Compound	Space group	Method	Result
La2Y3Co2	#12	r2SCAN	EFG tensor eigenvalue V_zz for La 11.5 ×10²¹ V/m²; asymmetry parameter of the electric field gradient at La 0.10; absolute value of the nuclear quadrupole coupling constant of lanthanum 57.2 MHz; maximum lanthanum nuclear quadrupole resonance (NQR) frequency 12.3 MHz; EFG tensor eigenvalue V_zz for Co 8.72 ×10²¹ V/m²; asymmetry parameter of the electric field gradient at Co 0.07
Hf2Rh2Ag	P4/mbm	r2SCAN	EFG tensor eigenvalue V_zz for Hf 15.9 ×10²¹ V/m²; asymmetry parameter of the electric field gradient at Hf 0.43; absolute value of the nuclear quadrupole coupling constant of hafnium 1298 MHz; maximum hafnium nuclear quadrupole resonance (NQR) frequency 273 MHz; EFG tensor eigenvalue V_zz for Rh 5.25 ×10²¹ V/m²; asymmetry parameter of the electric field gradient at Rh 0.31
Ti4V(PO4)6	#148	r2SCAN+U	EFG tensor eigenvalue V_zz for V -1.13 ×10²¹ V/m²; asymmetry parameter of the electric field gradient at V 0.00; absolute value of the nuclear quadrupole coupling constant of vanadium 1.42 MHz; maximum vanadium nuclear quadrupole resonance (NQR) frequency 0.305 MHz; EFG tensor eigenvalue V_zz for P -1.68 ×10²¹ V/m²; asymmetry parameter of the electric field gradient at P 0.57
BiCu2Te2	P63/mmc	r2SCAN+rVV10	EFG tensor eigenvalue V_zz for Bi 43.0 ×10²¹ V/m²; asymmetry parameter of the electric field gradient at Bi 0.00; absolute value of the nuclear quadrupole coupling constant of bismuth 438 MHz; maximum bismuth nuclear quadrupole resonance (NQR) frequency 73.1 MHz; EFG tensor eigenvalue V_zz for Cu 1.89 ×10²¹ V/m²; asymmetry parameter of the electric field gradient at Cu 0.00
ordered Mg0.25Zn0.75Zr	#123	r2SCAN	EFG tensor eigenvalue V_zz for Mg 0.22 ×10²¹ V/m²; asymmetry parameter of the electric field gradient at Mg 0.00; absolute value of the nuclear quadrupole coupling constant of magnesium 1.05 MHz; maximum magnesium nuclear quadrupole resonance (NQR) frequency 0.314 MHz; EFG tensor eigenvalue V_zz for Zr -0.95 ×10²¹ V/m²; asymmetry parameter of the electric field gradient at Zr 0.80
C2H3ClCuN	#62	r2SCAN+rVV10	EFG tensor eigenvalue V_zz for Cu -4.62 ×10²¹ V/m²; asymmetry parameter of the electric field gradient at Cu 0.27; absolute value of the nuclear quadrupole coupling constant of copper 24.6 MHz; maximum copper nuclear quadrupole resonance (NQR) frequency 12.4 MHz; EFG tensor eigenvalue V_zz for N -4.88 ×10²¹ V/m²; asymmetry parameter of the electric field gradient at N 0.02
MgCd7Te8	F-43m	r2SCAN+rVV10	EFG tensor eigenvalue V_zz for Mg 0.00 ×10²¹ V/m²
C4H8AgNO3S2	#14	r2SCAN+rVV10	EFG tensor eigenvalue V_zz for Ag -15.4 ×10²¹ V/m²; asymmetry parameter of the electric field gradient at Ag 0.12; EFG tensor eigenvalue V_zz for N 0.47 ×10²¹ V/m²; asymmetry parameter of the electric field gradient at N 0.71; absolute value of the nuclear quadrupole coupling constant of nitrogen 0.234 MHz; maximum nitrogen nuclear quadrupole resonance (NQR) frequency 0.217 MHz
CsNH2SO3 (caesium sulfamate)	#14	r2SCAN	EFG tensor eigenvalue V_zz for Cs 3.87 ×10²¹ V/m²; asymmetry parameter of the electric field gradient at Cs 0.71; absolute value of the nuclear quadrupole coupling constant of cesium 0.321 MHz; maximum cesium nuclear quadrupole resonance (NQR) frequency 0.065 MHz; EFG tensor eigenvalue V_zz for N -8.63 ×10²¹ V/m²; asymmetry parameter of the electric field gradient at N 0.40
CaCd2O3	P-3m1	r2SCAN	EFG tensor eigenvalue V_zz for Ca 0.20 ×10²¹ V/m²; asymmetry parameter of the electric field gradient at Ca 0.00; absolute value of the nuclear quadrupole coupling constant of calcium 0.199 MHz; maximum calcium nuclear quadrupole resonance (NQR) frequency 0.043 MHz; EFG tensor eigenvalue V_zz for Cd 0.60 ×10²¹ V/m²; asymmetry parameter of the electric field gradient at Cd 0.00
C20H14ClNO2	#2	r2SCAN+rVV10	EFG tensor eigenvalue V_zz for N -7.55 ×10²¹ V/m²; asymmetry parameter of the electric field gradient at N 0.11; absolute value of the nuclear quadrupole coupling constant of nitrogen 3.73 MHz; maximum nitrogen nuclear quadrupole resonance (NQR) frequency 2.90 MHz; EFG tensor eigenvalue V_zz for Cl 35.0 ×10²¹ V/m²; asymmetry parameter of the electric field gradient at Cl 0.10
AgMn4O8	#12	r2SCAN+U	EFG tensor eigenvalue V_zz for Ag -3.93 ×10²¹ V/m²; asymmetry parameter of the electric field gradient at Ag 0.30